DFT (r2SCAN) gives Cr1 Hg1 Np1 O6 (C2/c, no. 15) a magnetic moment on the chromium atom of 1.61 Bohr magnetons and a magnetic moment on the neptunium atom of 1.03 Bohr magnetons. DFT (r2SCAN) predicts that Co2 Si2 U1 (I4/mmm, no. 139) has a magnetic moment on the uranium atom of 2.07 Bohr magnetons and a magnetic moment on the cobalt atom of -1.06 Bohr magnetons. DFT (r2SCAN) gives Zr4CoRu3 (P4/mmm) a magnetic moment on the cobalt atom of 1.60 Bohr magnetons. r2SCAN+U+rVV10 predicts that Pb2CuCl6 (P21/c) has a magnetic moment on the copper atom of 0.59 Bohr magnetons.